Relaxed structures from a DFT study of interstitial O near the interface of HfO2/SiO2 on Si(001)

They can include metastable forms and reference structures, such as a clean host or a free molecule. Learned potentials proposed many of the starting structures, and made any amorphous part.

A periodic cell (H4Hf33O131Si122, charge -2), relaxed in r2SCAN:
290
Lattice="10.8885 0 0 0 10.8885 0 1.0762 -0.3654 37.9438" pbc="T T T"
O 2.875 2.672 0.146
O 8.337 8.057 0.213
Si 4.042 3.812 0.287
Si 2.01 6.995 0.348
Si 9.473 9.222 0.267
Si 1.598 1.689 0.402
Si 4.121 9.331 0.42
Si 7.516 1.748 0.545
Si 7.21 6.923 0.499
Si 9.193 3.523 0.602
Si 0.257 8.089 1.534
Si 2.832 -0.006 1.602
Si 5.685 2.724 1.646
Si 3.025 5.409 1.711
Si 8.484 10.856 1.705
Si 8.315 5.324 1.794
Si 5.644 8.136 1.752
Si 0.11 2.702 1.854
Si 4.285 1.311 2.968
Si 9.802 6.727 2.991
Si 1.547 9.462 2.994
Si 7.05 9.51 3.049
Si 1.574 4.091 3.07
Si 4.351 6.734 3.126
Si 9.793 1.225 3.191
Si 6.942 4.033 3.159
Si 8.362 2.631 4.444
Si 2.942 2.665 4.373
Si 0.225 5.416 4.441
Si 2.925 8.115 4.389
Si 8.419 8.094 4.367
Si 5.64 10.844 4.385
Si 5.653 5.391 4.532
Si 0.267 10.759 4.49
Si 1.623 1.291 5.787
Si 6.998 1.28 5.788
Si 4.267 3.997 5.806
Si 9.751 4.009 5.78
Si 1.586 6.761 5.787
Si 7.074 6.755 5.802
Si 9.754 9.413 5.8
Si 4.303 9.461 5.767
Si 0.23 2.639 7.138
Si 5.65 2.641 7.145
Si 2.924 5.38 7.144
Si 5.68 8.102 7.143
Si 8.379 10.796 7.121
Si 2.967 -0.069 7.163
Si 8.407 5.363 7.166
Si 0.221 8.066 7.171
Si 4.336 1.28 8.535
Si 9.738 1.264 8.489
Si 1.583 4.013 8.507
Si 7.02 3.986 8.502
Si 4.314 6.714 8.499
Si 9.767 6.703 8.549
Si 1.587 9.437 8.503
Si 7.054 9.447 8.515
Si 11.077 10.766 9.847
Si 5.719 -0.079 9.88
Si 8.364 2.606 9.863
Si 2.968 2.669 9.857
Si 5.668 5.342 9.868
Si 11.112 5.327 9.906
Si 2.966 8.085 9.859
Si 8.399 8.075 9.892
Si 1.582 1.261 11.112
Si 9.71 3.949 11.229
Si 1.599 6.723 11.221
Si 7.023 6.701 11.227
Si 4.37 9.434 11.204
Si 7.06 1.246 11.306
Si 4.341 3.99 11.279
Si 9.735 9.432 11.294
Si 2.982 -0.046 12.445
Si 11.058 2.494 12.491
Si 8.366 5.34 12.593
Si 2.98 5.403 12.589
Si 5.702 8.067 12.613
Si 11.149 8.075 12.611
Si 5.695 2.603 12.671
Si 8.377 10.754 12.734
Si 1.54 3.933 13.69
Si 1.719 9.469 13.819
Si 9.756 6.71 13.945
Si 4.294 1.196 13.965
Si 7.056 3.967 14.038
Si 4.289 6.79 14.014
Si 9.877 1.111 14.056
Si 7.008 9.372 14.135
Si 2.627 2.432 15.072
Si 10.962 5.071 15.078
Si 8.78 2.808 15.209
Si 5.862 5.618 15.275
Si 3.333 8.589 15.271
Si 5.112 10.267 15.257
Si 0.697 -0.053 15.4
Si 8.227 7.742 15.44
O 1.572 1.323 15.61
O 9.878 3.958 15.664
O 7.07 6.626 15.689
H 0.874 5.69 16.155
O 3.024 3.328 16.366
O 8.212 2.082 16.555
H 5.433 10.701 16.645
O 5.101 5.311 16.676
O 2.668 8.329 16.733
O 0.692 9.999 16.737
O 8.815 8.024 16.934
O 6.529 3.529 17.84
Si 2.597 3.333 17.932
O 9.97 5.848 17.924
Si 7.888 2.673 18.032
Si 1.673 8.792 17.996
O 1.087 3.959 18.102
Si 5.341 4.598 18.102
Si 9.693 7.441 18.189
O 11.057 8.219 18.279
O 2.661 1.816 18.451
O 9.265 3.408 18.508
O 3.876 4.096 18.61
Si 10.504 4.481 18.636
O 2.167 10.124 18.828
O 7.434 1.512 19.028
O 2.352 7.611 19.067
O 5.977 5.562 19.229
Si 2.12 0.694 19.473
O 8.876 7.64 19.603
O 0.597 1.172 19.82
O 6.69 10.068 20.018
O 10.695 4.789 20.201
Si 7.551 0.522 20.289
O 9.144 0.233 20.436
Si 2.884 7.392 20.554
O 4.292 8.189 20.704
O 2.987 0.728 20.841
Si 6.391 5.244 20.768
O 3.123 5.801 20.935
Si 10.438 0.983 21.009
O 7.801 4.499 21.039
Si 9.185 7.979 21.167
O 5.219 4.306 21.402
O 10.465 8.843 21.409
Hf 5.955 8.851 21.366
O 6.472 6.709 21.456
O 7.089 1.181 21.685
O 10.077 2.406 21.807
Hf 9.669 4.471 21.792
O 1.952 7.93 21.754
Si 3.723 4.654 21.887
O 7.932 8.612 22.042
O 2.813 3.329 22.1
O 9.318 6.577 22.057
O 11.077 0.23 22.3
O 5.244 10.32 22.634
Hf 3.18 1.137 22.73
Hf 0.92 9.127 22.846
O 11.248 4.895 23.093
Hf 7.582 6.757 23.296
O 2.668 10.089 23.287
O 3.659 5.08 23.515
Hf 6.545 0.897 23.558
O 1.597 1.928 23.634
O 4.886 2.051 23.605
O 6.426 5.153 23.761
O 5.833 7.791 23.816
Hf 10.445 1.627 23.863
O 8.377 2.104 23.95
Hf 1.873 3.965 24.038
O 8.834 4.951 23.951
Hf 4.378 9.354 24.336
O 3.413 7.556 24.364
O 11.514 7.896 24.453
Hf 10.426 6.135 24.672
O 10.573 -0.086 24.761
Hf 4.929 6.107 24.82
O 8.744 7.571 24.759
Hf 7.451 3.718 24.93
O 6.266 10.219 24.934
O 3.711 0.426 25.174
O 10.995 3.171 25.171
O 1.362 5.6 25.435
O 6.568 1.754 25.555
Hf 4.533 2.307 25.744
O 2.726 3.173 25.773
O 5.527 4.137 25.803
Hf 2.183 7.44 25.962
O 6.646 6.442 26.228
O 3.816 8.96 26.346
O 3.758 6.072 26.483
O 8.627 9.888 26.537
O 9.8 6.127 26.574
Hf 8.292 7.698 26.732
Hf 10.543 10.593 26.738
Hf 6.849 -0.151 26.785
O 1.251 9.24 26.846
O 1.449 0.949 26.872
O 7.932 3.87 26.851
Hf 3.02 -0.256 27.039
Hf 0.895 2.876 27.042
O 9.922 1.619 27.052
O 4.681 1.053 27.414
O 6.568 8.895 27.579
Hf 6.443 5.063 27.746
O 1.949 7.033 28.097
O 9.929 8.019 28.051
O 7.263 1.249 28.203
O 10.369 4.046 28.175
O 4.89 3.755 28.342
O 2.223 3.866 28.273
Hf 8.845 2.646 28.356
Hf 3.325 5.581 28.442
O 7.969 6.254 28.474
Hf 9.906 5.971 28.716
O 5.176 6.479 28.816
O 10.58 10.437 28.857
Hf 11.665 8.611 28.969
O 2.651 9.875 28.974
Hf 5.585 2.036 29.155
O 0.877 1.971 29.388
O 7.242 3.584 29.388
Hf 5.752 8.387 29.355
O 5.387 10.518 29.599
O 3.734 1.603 29.911
O 11.03 7.003 30.118
Hf 2.332 3.044 30.16
O 9.22 1.981 30.258
O 2.908 5.16 30.361
O 7.336 8.21 30.389
Hf 3.64 10.455 30.544
Hf 10.855 0.575 30.558
O 9.486 4.732 30.752
O 4.403 8.541 30.899
O 11.677 9.428 30.902
O 5.809 2.61 31.231
Hf 7.879 3.32 31.358
O 1.923 0.897 31.604
O 1.027 3.768 31.624
Si 7.662 8.469 31.944
Si 10.54 4.557 31.95
O 3.448 3.433 32.093
O 7.066 5.009 32.094
Hf 11.106 7.921 32.12
O 2.355 7.274 32.239
O 9.119 7.916 32.242
O 9.839 0.197 32.273
O 7.416 10.031 32.266
Hf 2.464 5.242 32.412
Si 4.791 2.665 32.503
O 7.748 1.788 32.626
O 11.191 5.867 32.627
O 3.196 9.888 32.719
O 6.467 7.669 32.802
Si 8.359 0.327 32.886
O 4.237 1.168 32.868
O 4.704 5.999 32.938
Hf 4.021 7.999 32.933
Si 2.717 0.525 32.983
O 9.762 3.622 33.071
Si 6.349 6.007 33.101
O 5.405 3.355 33.855
O 11.171 8.743 33.945
O 1.905 0.816 34.315
O 2.415 5.223 34.389
O 8.216 0.101 34.511
O 7.148 5.882 34.527
Si 9.967 3.462 34.719
O 3.388 7.646 34.815
O 11.489 2.91 35.094
O 8.78 2.527 35.266
O 9.61 4.928 35.291
O 9.236 7.479 35.271
Si 1.936 1.981 35.445
O 3.466 2.564 35.354
Si 5.092 2.822 35.372
Si 2.427 6.465 35.413
Si 10.741 8.141 35.361
Si 7.792 1.262 35.54
O 6.18 1.598 35.526
Si 8.458 6.074 35.476
O 11.807 6.983 35.739
O 5.423 3.806 36.638
O 10.794 9.209 36.624
O 1.851 1.265 36.905
O 2.859 5.868 36.876
O 8.145 0.767 37.035
O 7.845 5.977 36.983
H 10.761 3.592 37.224
H 5.859 9.535 37.159
O 4.122 7.827 37.886

A periodic cell (H4Hf33O131Si122, charge -2), relaxed in r2SCAN:
290
Lattice="10.8885 0 0 0 10.8885 0 1.0762 -0.3654 37.9438" pbc="T T T"
O 2.863 2.728 0.177
O 8.323 8.115 0.218
Si 9.474 9.264 0.235
Si 4.045 3.853 0.273
Si 1.599 1.727 0.416
Si 2.016 7.043 0.351
Si 4.118 9.388 0.406
Si 7.523 1.79 0.549
Si 7.208 6.965 0.481
Si 9.196 3.575 0.592
Si 0.255 8.145 1.52
Si 2.841 0.049 1.607
Si 5.691 2.78 1.639
Si 8.504 0.018 1.698
Si 3.042 5.465 1.706
Si 5.646 8.194 1.733
Si 8.32 5.38 1.784
Si 0.11 2.763 1.851
Si 4.288 1.378 2.963
Si 9.799 6.794 2.979
Si 1.541 9.525 2.984
Si 7.05 9.574 3.03
Si 6.94 4.101 3.147
Si 1.575 4.16 3.057
Si 4.353 6.804 3.116
Si 9.793 1.292 3.186
Si 5.644 0.026 4.371
Si 2.942 2.739 4.362
Si 8.36 2.704 4.432
Si 0.227 5.491 4.426
Si 2.923 8.188 4.375
Si 8.418 8.165 4.352
Si 5.657 5.467 4.52
Si 0.27 10.834 4.48
Si 1.619 1.372 5.774
Si 6.992 1.361 5.773
Si 4.263 4.082 5.789
Si 9.747 4.091 5.762
Si 1.579 6.845 5.772
Si 7.071 6.836 5.79
Si 4.298 9.542 5.75
Si 9.747 9.496 5.782
Si 2.964 0.019 7.147
Si 8.375 -0.005 7.104
Si 0.227 2.728 7.12
Si 5.647 2.731 7.127
Si 2.922 5.472 7.124
Si 5.675 8.19 7.125
Si 8.405 5.449 7.15
Si 0.216 8.159 7.152
Si 4.326 1.38 8.512
Si 9.729 1.361 8.466
Si 1.573 4.114 8.482
Si 7.01 4.084 8.486
Si 4.308 6.809 8.482
Si 9.755 6.807 8.527
Si 1.581 9.529 8.487
Si 7.04 9.545 8.495
Si 11.069 -0.021 9.82
Si 8.357 2.708 9.841
Si 2.968 2.785 9.828
Si 2.963 8.183 9.845
Si 5.705 0.027 9.857
Si 5.661 5.446 9.855
Si 11.108 5.442 9.876
Si 8.378 8.173 9.871
Si 1.576 1.381 11.065
Si 9.691 4.084 11.188
Si 1.598 6.821 11.204
Si 7.001 6.813 11.222
Si 4.365 9.54 11.188
Si 7.035 1.361 11.279
Si 4.331 4.104 11.268
Si 9.717 9.535 11.257
Si 2.982 0.091 12.398
Si 11.07 2.655 12.42
Si 2.978 5.518 12.595
Si 8.348 5.454 12.579
Si 5.689 8.186 12.623
Si 11.125 8.174 12.568
Si 8.337 -0.04 12.685
Si 5.689 2.729 12.661
Si 1.538 4.043 13.692
Si 1.685 9.608 13.734
Si 4.287 1.314 13.94
Si 9.797 1.32 13.911
Si 9.749 6.817 13.921
Si 7.021 4.114 14.043
Si 4.263 6.924 14.039
Si 7.007 9.485 14.149
Si 2.625 2.53 15.067
Si 10.955 5.185 15.066
Si 0.565 0.178 15.154
Si 8.743 2.949 15.193
Si 3.28 8.769 15.226
Si 5.101 10.399 15.249
Si 5.853 5.773 15.315
Si 8.26 7.855 15.448
O 1.569 1.393 15.58
O 9.861 4.077 15.636
O 7.081 6.766 15.721
H 0.871 5.807 16.137
O 3.024 3.372 16.386
O 8.225 2.148 16.51
O 11.199 10.238 16.536
H 5.389 -0.055 16.644
O 5.096 5.465 16.711
O 2.464 8.635 16.658
O 8.935 8.121 16.909
Si 1.287 9.37 17.541
O 6.471 3.559 17.702
O 10.059 5.946 17.936
Si 7.855 2.752 17.987
Si 2.587 3.415 17.959
O 1.071 4.024 18.08
Si 5.339 4.658 18.099
Si 9.779 7.524 18.191
O 11.214 8.275 18.226
O 9.214 3.537 18.425
O 2.673 1.921 18.527
O 3.85 4.221 18.6
O 1.986 10.302 18.639
Si 10.493 4.539 18.652
O 7.427 1.616 19.005
O 6.046 5.501 19.261
Si 2.07 0.789 19.508
O 8.945 7.743 19.567
O 11.443 1.282 19.828
O 6.612 10.188 19.936
O 4.237 8.053 20.004
O 10.67 4.782 20.215
Si 7.516 0.592 20.26
O 9.121 0.28 20.372
O 2.928 0.619 20.847
Si 6.37 5.155 20.822
Si 10.393 1.022 21.015
O 7.793 4.443 21.077
Hf 5.766 8.814 21.121
Si 3.305 7.504 21.238
Si 9.062 7.986 21.189
O 3.241 5.873 21.295
O 5.211 4.165 21.393
O 6.336 6.615 21.52
O 1.841 8.077 21.515
O 10.282 8.879 21.566
O 7.111 1.253 21.662
O 10.049 2.413 21.85
Hf 9.659 4.468 21.848
O 7.711 8.567 21.928
Si 3.78 4.538 22.037
O 9.218 6.561 22.011
O 2.768 3.286 22.096
O 11.056 0.233 22.265
O 4.292 8.133 22.386
O 5.218 10.4 22.548
Hf 3.201 0.995 22.785
Hf 0.842 9.123 22.884
O 11.271 4.878 23.107
Hf 7.507 6.683 23.331
O 2.598 10.005 23.328
Hf 6.513 0.854 23.508
O 4.867 2.033 23.598
O 1.613 1.84 23.661
O 3.749 4.821 23.684
O 6.444 5.03 23.827
Hf 10.45 1.54 23.892
O 8.85 4.873 23.937
O 8.411 2.014 23.994
Hf 1.859 3.87 24.072
O 5.968 7.623 24.232
Hf 4.437 9.136 24.2
O 11.54 7.789 24.426
O 3.427 7.294 24.457
O 10.626 -0.228 24.717
Hf 10.43 6.057 24.7
O 8.763 7.462 24.77
O 6.273 10.147 24.845
Hf 7.485 3.618 24.991
Hf 4.969 5.958 24.978
O 3.718 0.374 25.108
O 10.994 3.092 25.184
O 6.562 1.666 25.532
O 1.346 5.494 25.492
Hf 4.523 2.227 25.72
O 2.707 3.08 25.826
O 5.564 4.015 25.918
Hf 2.202 7.32 25.997
O 3.805 8.873 26.251
O 6.707 6.265 26.364
O 8.63 9.779 26.503
O 3.765 5.946 26.598
O 9.775 6.008 26.6
Hf 6.857 -0.247 26.702
Hf 8.293 7.581 26.745
Hf 10.547 10.478 26.72
O 1.246 9.132 26.835
O 1.436 0.846 26.857
O 7.962 3.745 26.91
Hf 3.031 10.538 26.945
O 9.917 1.504 27.012
Hf 0.916 2.784 27.06
O 4.659 0.97 27.397
O 6.545 8.825 27.562
Hf 6.479 4.924 27.879
O 9.941 7.919 28.045
O 1.968 6.948 28.149
O 7.253 1.123 28.176
O 10.374 3.918 28.198
O 2.218 3.789 28.323
Hf 8.859 2.497 28.357
O 4.883 3.675 28.483
Hf 3.353 5.493 28.523
O 8.006 6.132 28.585
Hf 9.931 5.858 28.727
O 5.207 6.4 28.895
O 2.674 9.785 28.912
O 10.583 10.346 28.852
Hf 11.681 8.52 28.952
Hf 5.579 1.885 29.172
O 0.886 1.869 29.41
O 7.266 3.442 29.413
Hf 5.76 8.337 29.356
O 5.369 10.462 29.638
O 3.722 1.506 29.941
O 11.028 6.929 30.134
Hf 2.336 2.954 30.193
O 9.223 1.852 30.278
O 2.875 5.08 30.428
O 7.358 8.216 30.379
Hf 3.581 10.36 30.525
Hf 10.86 0.475 30.561
O 9.511 4.615 30.775
O 4.388 8.462 30.894
O 11.745 9.346 30.89
O 5.832 2.479 31.258
Hf 7.898 3.213 31.37
O 1.934 0.817 31.633
O 1.04 3.656 31.688
Si 7.683 8.403 31.942
Si 10.557 4.466 31.978
O 3.473 3.35 32.117
O 7.069 4.907 32.097
Hf 11.128 7.835 32.097
O 9.137 7.836 32.236
O 9.864 0.091 32.298
O 2.364 7.185 32.265
O 7.434 9.948 32.34
Si 4.812 2.573 32.52
Hf 2.476 5.151 32.456
O 11.205 5.784 32.642
O 7.789 1.708 32.675
O 3.204 9.811 32.737
O 6.48 7.577 32.765
Si 8.394 0.243 32.927
O 4.248 1.098 32.942
Hf 4.037 7.926 32.917
Si 2.735 0.447 33.009
O 4.715 5.919 32.964
O 9.765 3.56 33.111
Si 6.362 5.924 33.09
O 5.431 3.293 33.861
O 11.194 8.687 33.923
O 1.919 0.758 34.343
O 2.416 5.175 34.444
O 7.177 5.829 34.517
O 8.255 0.051 34.564
Si 9.976 3.422 34.748
O 3.412 7.608 34.821
O 11.498 2.865 35.121
O 8.789 2.499 35.316
O 9.628 4.893 35.322
O 9.257 7.449 35.272
Si 10.76 8.118 35.345
O 3.48 2.523 35.379
Si 5.105 2.782 35.374
Si 2.442 6.446 35.426
Si 1.949 1.939 35.451
Si 8.476 6.045 35.468
Si 7.804 1.227 35.562
O 6.191 1.56 35.563
O 11.827 6.979 35.773
O 5.433 3.797 36.624
O 10.796 9.217 36.594
O 1.859 1.25 36.93
O 2.879 5.879 36.906
O 7.851 5.991 36.98
O 8.144 0.752 37.073
H 5.846 9.597 37.145
H 10.784 3.651 37.226
O 4.111 7.889 37.888

A periodic cell (H4Hf33O131Si122), relaxed in r2SCAN:
290
Lattice="10.8885 0 0 0 10.8885 0 1.0762 -0.3654 37.9438" pbc="T T T"
O 2.857 2.739 0.129
O 8.32 8.122 0.18
Si 9.466 9.275 0.245
Si 4.039 3.862 0.271
Si 1.596 1.741 0.404
Si 2.008 7.054 0.36
Si 4.106 9.395 0.399
Si 7.204 6.979 0.479
Si 7.517 1.804 0.551
Si 9.187 3.586 0.587
Si 0.246 8.155 1.525
Si 2.83 0.059 1.597
Si 5.68 2.788 1.635
Si 8.491 0.028 1.698
Si 3.035 5.471 1.705
Si 5.636 8.204 1.726
Si 0.105 2.774 1.839
Si 8.312 5.393 1.779
Si 4.275 1.386 2.959
Si 9.788 6.803 2.981
Si 1.533 9.539 2.982
Si 7.038 9.583 3.03
Si 6.93 4.112 3.142
Si 1.565 4.168 3.055
Si 4.346 6.814 3.114
Si 9.787 1.304 3.179
Si 5.632 0.036 4.368
Si 2.932 2.747 4.36
Si 8.351 2.716 4.426
Si 0.217 5.5 4.425
Si 2.915 8.199 4.371
Si 8.407 8.176 4.353
Si 0.26 -0.043 4.478
Si 5.649 5.476 4.519
Si 4.287 9.553 5.749
Si 1.609 1.382 5.774
Si 6.982 1.374 5.768
Si 4.253 4.091 5.787
Si 9.735 4.102 5.761
Si 7.061 6.847 5.79
Si 1.569 6.856 5.769
Si 9.736 9.508 5.781
Si 2.953 0.028 7.147
Si 8.362 0.007 7.1
Si 0.215 2.738 7.117
Si 5.636 2.74 7.126
Si 2.911 5.481 7.121
Si 5.664 8.201 7.124
Si 8.395 5.461 7.151
Si 0.206 8.17 7.151
Si 4.313 1.39 8.515
Si 9.717 1.373 8.463
Si 1.562 4.125 8.48
Si 6.998 4.095 8.486
Si 4.295 6.819 8.479
Si 9.744 6.819 8.528
Si 1.57 9.54 8.488
Si 7.027 9.558 8.493
Si 11.055 -0.009 9.819
Si 8.346 2.719 9.839
Si 2.952 2.795 9.829
Si 2.951 8.188 9.845
Si 5.692 0.034 9.861
Si 5.647 5.458 9.852
Si 11.099 5.453 9.876
Si 8.366 8.19 9.87
Si 1.557 1.392 11.068
Si 9.68 4.097 11.186
Si 1.588 6.83 11.21
Si 6.985 6.831 11.217
Si 4.352 9.542 11.191
Si 7.027 1.372 11.276
Si 4.314 4.119 11.265
Si 9.705 9.551 11.26
Si 2.962 0.091 12.392
Si 11.052 2.667 12.427
Si 5.675 2.742 12.646
Si 2.965 5.527 12.606
Si 8.339 5.479 12.567
Si 5.676 8.192 12.634
Si 11.111 8.185 12.569
Si 8.326 -0.023 12.691
Si 1.522 4.052 13.703
Si 1.665 9.616 13.745
Si 4.28 1.316 13.914
Si 9.775 1.341 13.93
Si 9.736 6.832 13.926
Si 7.008 4.139 14.016
Si 4.252 6.929 14.061
Si 7.002 9.499 14.155
Si 2.619 2.514 15.038
Si 10.934 5.197 15.069
Si 0.547 0.191 15.16
Si 8.714 2.992 15.184
Si 3.274 8.79 15.23
Si 5.092 10.416 15.24
Si 5.863 5.782 15.318
Si 8.253 7.871 15.46
O 1.566 1.392 15.599
O 9.831 4.107 15.675
O 7.076 6.783 15.756
H 0.833 5.832 16.15
O 3.059 3.324 16.375
O 8.131 2.234 16.51
H 5.364 -0.029 16.638
O 11.188 10.264 16.566
O 5.162 5.433 16.745
O 2.485 8.68 16.698
O 8.913 8.126 16.954
Si 1.28 9.394 17.546
Si 2.55 3.411 17.909
Si 7.837 2.74 18.018
O 6.422 3.534 17.96
O 1.018 3.979 17.997
O 10.025 5.949 18.005
Si 5.266 4.65 18.144
Si 9.784 7.54 18.204
O 11.221 8.282 18.244
O 9.195 3.517 18.485
O 2.667 1.953 18.579
O 3.734 4.314 18.561
Si 10.488 4.514 18.627
O 1.96 10.31 18.694
O 7.5 1.499 18.967
O 5.87 5.546 19.363
Si 2.058 0.81 19.531
O 8.995 7.773 19.636
O 11.438 1.319 19.892
O 6.7 10.098 19.997
O 10.787 4.731 20.196
Si 7.546 0.583 20.28
O 9.134 0.295 20.529
Si 6.554 5.264 20.784
O 2.908 0.636 20.889
O 4.645 3.412 20.904
O 7.972 4.567 20.959
Si 10.42 1.067 21.097
Si 9.226 8.027 21.23
Hf 6.049 8.824 21.324
O 6.522 6.707 21.497
O 10.435 8.961 21.544
O 7.046 1.27 21.645
O 3.349 5.704 21.623
O 5.59 4.229 21.762
Hf 9.821 4.508 21.838
O 4.205 8.188 21.856
O 10.084 2.45 21.959
Si 3.812 4.23 22.136
O 9.355 6.615 22.087
O 1.611 7.66 22.134
O 7.916 8.634 22.088
O 2.595 3.157 22.305
Si 3.075 7.13 22.338
O 11.109 0.297 22.354
O 5.418 10.271 22.576
Hf 3.085 1.035 22.824
Hf 0.735 9.199 23.106
O 11.336 4.88 23.179
O 2.615 9.931 23.276
Hf 7.64 6.69 23.384
Hf 6.557 0.872 23.528
O 4.855 1.957 23.566
O 3.85 4.535 23.816
O 6.529 5.046 23.82
O 1.583 1.747 23.904
Hf 10.436 1.516 24.004
O 8.405 1.979 24.009
O 8.897 4.888 23.957
O 3.39 7.166 24.023
O 5.907 7.623 24.035
Hf 4.463 9.183 24.12
Hf 1.832 3.808 24.226
O 11.511 7.812 24.649
O 10.618 10.556 24.732
Hf 10.458 6.033 24.778
O 8.785 7.485 24.826
Hf 5.035 5.893 24.936
O 6.225 10.154 24.886
Hf 7.53 3.615 25.007
O 3.719 0.335 25.059
O 10.966 3.102 25.285
O 6.568 1.68 25.533
O 1.398 5.479 25.524
Hf 4.538 2.209 25.719
O 5.603 4.014 25.896
O 2.72 3.019 25.956
Hf 2.19 7.311 26.018
O 3.726 8.775 26.014
O 6.718 6.274 26.309
O 3.8 6.021 26.503
O 8.594 9.769 26.547
O 9.791 5.988 26.643
Hf 6.809 -0.245 26.754
O 1.446 0.769 26.85
Hf 8.299 7.592 26.813
Hf 10.522 10.404 26.79
O 7.998 3.754 26.904
O 1.288 9.11 26.867
Hf 3.018 10.476 26.894
O 9.915 1.44 27.022
Hf 0.933 2.711 27.181
O 4.689 0.89 27.349
O 6.48 8.818 27.556
Hf 6.511 4.927 27.872
O 9.979 7.947 28.035
O 1.984 6.917 28.078
O 7.257 1.132 28.184
O 10.378 3.903 28.219
O 2.219 3.805 28.343
Hf 8.867 2.483 28.372
O 4.905 3.668 28.419
Hf 3.392 5.464 28.493
O 8.017 6.176 28.558
Hf 9.949 5.845 28.768
O 5.233 6.388 28.851
O 2.777 9.727 28.862
O 10.626 10.331 28.874
Hf 0.847 8.508 28.978
Hf 5.592 1.884 29.195
O 0.924 1.864 29.345
O 7.293 3.467 29.396
Hf 5.757 8.331 29.389
O 5.407 10.495 29.663
O 3.724 1.516 29.893
O 11.085 6.928 30.112
Hf 2.351 2.972 30.211
O 9.274 1.879 30.268
O 2.936 5.108 30.387
O 7.377 8.214 30.361
Hf 3.604 10.371 30.518
Hf 10.896 0.488 30.582
O 9.529 4.673 30.745
O 4.399 8.477 30.889
O 0.926 9.362 30.883
O 5.84 2.512 31.232
Hf 7.919 3.247 31.386
O 1.94 0.865 31.602
O 1.047 3.702 31.649
Si 7.708 8.408 31.93
Si 10.569 4.513 31.964
O 3.488 3.374 32.085
O 7.067 4.929 32.071
Hf 11.164 7.871 32.136
O 9.171 7.846 32.187
O 9.876 0.093 32.273
O 2.392 7.215 32.255
O 7.458 9.953 32.309
Si 4.826 2.598 32.511
Hf 2.512 5.189 32.458
O 7.801 1.709 32.619
O 11.229 5.821 32.629
O 6.5 7.591 32.748
O 3.2 9.839 32.697
Si 8.403 0.25 32.916
O 4.259 1.111 32.878
O 4.72 5.947 32.943
Si 2.741 0.478 32.99
Hf 4.051 7.957 32.954
O 9.754 3.595 33.064
Si 6.37 5.94 33.087
O 5.44 3.314 33.843
O 11.191 8.725 33.924
O 1.919 0.783 34.311
O 2.434 5.204 34.42
O 8.256 0.071 34.54
O 7.181 5.838 34.5
Si 9.975 3.443 34.724
O 3.409 7.624 34.812
O 11.501 2.887 35.064
O 9.251 7.471 35.232
O 3.481 2.542 35.323
O 8.779 2.516 35.252
O 9.632 4.918 35.278
Si 1.949 1.961 35.436
Si 5.108 2.8 35.37
Si 2.436 6.459 35.436
Si 10.748 8.143 35.354
O 6.191 1.571 35.521
Si 8.478 6.064 35.465
Si 7.805 1.245 35.553
O 11.816 6.986 35.725
O 5.435 3.811 36.609
O 10.8 9.23 36.592
O 1.857 1.274 36.901
O 2.864 5.893 36.9
O 7.856 6.001 36.965
O 8.155 0.783 37.052
H 5.831 9.601 37.133
H 10.751 3.645 37.203
O 4.101 7.894 37.867
